DFT results

r²SCAN predicts that Mn3FeGe3 (P4/nmm) has a net spin moment of 0.92 μB/atom.
r2SCAN+rVV10 predicts that Cu3LaSb2 (P4/nmm) has a net spin moment of 0.00 μB/atom.
r²SCAN predicts that HfN4Zn4 (P2/c) has a net spin moment of 0.00 μB/atom.
r²SCAN gives AcCoNi2 (R-3m) a net spin moment of 0.00 μB/atom.